Simulation summary

At the r2SCAN level, Bi3Se5O14F (space group #4) shows a pressure derivative of the band gap of -43.9 meV/GPa, a theoretical band gap volume deformation potential of 1.33 eV, a theoretical derivative of the smallest direct gap with respect to ln V of 1.07 eV and an inverse volume compressibility of 30.2 GPa.
At the r2SCAN level, Au2CuF8 (space group #14) shows a pressure derivative of the band gap of -12.7 meV/GPa, a theoretical band gap volume deformation potential of 0.31 eV, a theoretical derivative of the smallest direct gap with respect to ln V of 0.42 eV, a logarithmic volume derivative of the magnetic moment of 0.01 and an inverse volume compressibility of 24.2 GPa.
At the r²SCAN+rVV10 level, GaInCuAgTe4 (space group #82) shows a pressure derivative of the band gap of 69.6 meV/GPa, a theoretical band gap volume deformation potential of -3.54 eV, a theoretical derivative of the smallest direct gap with respect to ln V of -3.54 eV and an inverse volume compressibility of 50.8 GPa.
At the r2SCAN level, Y2BaO4 (space group #227) shows a pressure derivative of the band gap of 30.1 meV/GPa, a theoretical band gap volume deformation potential of -3.37 eV, a theoretical derivative of the smallest direct gap with respect to ln V of -2.92 eV and an inverse volume compressibility of 112 GPa.
According to r²SCAN+U, WVSr2O6 (space group #12) has a pressure derivative of the band gap of 2.5 meV/GPa, a theoretical band gap volume deformation potential of -0.43 eV, a theoretical derivative of the smallest direct gap with respect to ln V of -0.76 eV, a logarithmic volume derivative of the magnetic moment of 0.34 and an inverse volume compressibility of 173 GPa.
At the r²SCAN+rVV10 level, CuAs2F12 (space group #2) shows a pressure derivative of the band gap of -49.0 meV/GPa, a theoretical band gap volume deformation potential of 1.31 eV, a theoretical derivative of the smallest direct gap with respect to ln V of 1.29 eV, a logarithmic volume derivative of the magnetic moment of 0.02 and an inverse volume compressibility of 26.8 GPa.
According to r2SCAN, InScZnS3 (space group #63) has a pressure derivative of the band gap of -63.7 meV/GPa, a theoretical band gap volume deformation potential of 2.16 eV, a theoretical derivative of the smallest direct gap with respect to ln V of 2.68 eV and an inverse volume compressibility of 33.9 GPa.
At the r²SCAN+U level, Ni2(O3)(SO4) (space group Pmn21) shows a pressure derivative of the band gap of 30.9 meV/GPa, a theoretical band gap volume deformation potential of -2.89 eV, a theoretical derivative of the smallest direct gap with respect to ln V of -3.48 eV, a logarithmic volume derivative of the magnetic moment of 0.07 and an inverse volume compressibility of 93.7 GPa.